DFT results

NbRu2Al (Fm-3m), Ag substituting for Al, 25% Ag
functional: HSE
electronic density of states near the Fermi level (within about 0.4 eV): 0.416 states/eV per atom

Co₂PdNi (I-4m2)
functional: EAM (force field)
volume: 12.2 A^3/atom

MoNiAl₁₀ (R-3), Ni-site Fe (Fe_Ni), sublattice concentration 1/4
functional: r²SCAN
unit cell dimension a: 4.879 Å
unit-cell parameter c: 25.97 Å
⟨d⟩ from the doped site to its 12 NNs: 2.717 Å
relative change in volume per atom: -0.532 %

MnSeF (P3m1), two-dimensional (2D) nanosheet, 3 layers thick
functional: HSE
electronic density of states near the Fermi level (within about 0.2 eV): 0.225 states/eV per atom
spin polarisation of the electronic states near the Fermi level: 99.76 %
largest local magnetic moment (spin contribution): 4.190 Bohr magnetons

Sr₂Ti₂O₅ (P4/mmm), neutral Ti vacancy (V_Ti), 36-atom supercell, referenced to the pure elements
functional: r²SCAN+rVV10
formation enthalpy: 3.57 eV

Sc₄ZrN₄ (I4/m), (001)-oriented surface, 8.9-Å-thick slab
functional: GGA-PBEsol
electronic density of states near the Fermi level (within about 0.2 eV): 0.351 states/eV per atom

Mg₂RhSi (P6₃/mmc), (10-10)-oriented surface, 10.8-Å-thick slab
functional: GGA-PBEsol
remark: doubtful
electronic density of states near the Fermi level (within about 0.2 eV): 0.407 states/eV per atom

CdZnI4 (P-4m2), neutral Zn vacancy, 24-atom cell
functional: DD-PBE0
remark: doubtful
calculated largest E_g near the Fermi energy: 2.089 eV

NaCl-type GdP, (110)-oriented surface, 10.0-Å-thick slab
functional: r²SCAN
work function Φ: 3.77 eV

Ta₂CSb₂ (R-3m), two-dimensional (2D) nanosheet, 2 layers thick
functional: r²SCAN+D3(BJ)
remark: doubtful
work function Φ: 4.48 eV

La₂AgCu (P4/mmm), (110)-oriented surface, 5.2-Å-thick slab
functional: HISS
remark: doubtful: it includes the strain energy of another functional's geometry
surface energy per unit area: 0.83 J m-2

TaMo5 (P-3m1), (11-20) surface, 4.5 Å film
functional: HSE
calculated band gap: 0.00 eV

Au₈CuIn₂ (Immm), (001)-oriented surface, 5.9-Å-thick slab
functional: HISS
work function Φ: 4.69 eV

beta-Y₂Si₂O₇, Si-site Ru (Ru_Si), sublattice concentration 1/6
functional: GGA-PBEsol
calculated HOMO-LUMO energy gap ΔE_HL: 1.107 eV

TiSn₂PtSe₈ (P1), neutral Sn on the Se site (Sn_Se) (site 3 of 8), cell size N_atoms = 24
functional: rVV10
average nearest-neighbor outward relaxation at the defect site: 0.151 Å
maximum atomic displacement in the host lattice: 0.372 Å

SrNi₄O₈ (R-3m)
functional: r²SCAN
E_f: -1.38 eV/atom